DFT results

Within optB86b-vdW on r2SCAN geometries, Rh diffusion via vacancies in orthorhombic TiSi2 (space group #70) (on Ti's site, paired with a vacancy of Ti, axes a < b < c) (remark: the same calculation in r2SCAN missed its lab check; an upper bound) is found to have an activation energy of diffusion at a fixed vacancy concentration of 3.48 eV.
Within DFT (r2SCAN), H interstitial in amorphous In-Zn-O (In:Zn = 1:2) (charge -1, with H bonded to Zn at 1.69 Å, Zn at 1.82 Å, In at 2.13 Å, and 2.53 Å from the nearest O) (remark: a learned potential made the glass; this method's wavenumbers just missed their lab check) is found to have a largest harmonic wavenumber of the hydrogen vibrations of 1470 cm⁻¹ and a QB(H) of -0.45 e.